crystal, symmetry, method, linear dichroism in Li K-edge XAS [Mb], energy of the first Li K-edge peak below the conduction band minimum (BSE) [eV]
LiHCl2, R-3m, BSE on r2SCAN, 5.42, 1.6
LiHF2, R-3m, BSE on r2SCAN, 9.1, 1.2